Calculated properties

formula & space group & case & theory & remark & ionization energy [eV] \\
\hline
CdSSeSn & R3m, no. 160 & sheet, 1-layer & LDA & doubtful & 5.8 \\